{"formula": "AgCuPtPdNa2", "sg": "Cm", "xc": "r²SCAN", "density [g/cm³]": 8.14, "energy above competing phases [meV/atom]": 19, "cohesive energy [eV/atom]": 3.31, "states at Fermi level [per eV per atom]": 0.32}